With r2SCAN, we obtain for Rh8ZnGeSi2 [Pm, #6] a bulk modulus of 231 GPa. With r²SCAN+rVV10, we obtain for GaSn2Si2 [I-4, #82] a volume of 26 Å³/atom. Calculations on SnO2 [Pbca] with r2SCAN yield a bulk modulus of 182 GPa. In the lab, SnO2 (cassiterite (rutile structure), P42/mnm) shows a bulk modulus of 212.3 GPa (298 K, adiabatic). Calculations on BaCdSiS4 [Ama2, #40] with PBEsol yield a magnetic moment of 0.0 μB/atom. With r2SCAN, we obtain for CdIn2SiTe4(321) surface [I-42m, #121] a surface energy of 0.2 J/m2. With r²SCAN+rVV10, from the optical spectrum, we obtain for AlTiN2 [P4/mmm, #123] a plasma energy of the free electrons of 6.05 eV. Calculations on Li7I6Br [R3, #146] (temperature: 300) with Boltzmann equation in PET-MAD, on a structure that the potential relaxed and DFT didn't yield a mean width of the phonons, as a share of their frequency, at 300 K by the Boltzmann equation in a learned potential of 3.90 %. Calculations on Ti7NbN8 [Fm-3m, #225] with r2SCAN yield a formation energy of -1.8 eV/atom. Calculations on SbTe3(10-17) surface [R-3m, #166] with r²SCAN+rVV10 yield a surface energy of 0.4 J/m2. With r²SCAN+rVV10, from the Fermi surface, we obtain for Ag3CdIn4 [I4/mmm, #139] a mean plasma frequency of 8.98 eV. With r2SCAN, we obtain for HfTa2MoC4 [R-3m, #166] a density of 12.66 g/cm³, an energy above competing phases of 88 meV/atom, a cohesive energy of 7.88 eV/atom and a states at Fermi level of 0.30 per eV per atom. Calculations on Ho2ReH6 [Fm-3m] with r2SCAN (remark: 4f moments left out) yield a magnetic moment of 0.0 μB/atom.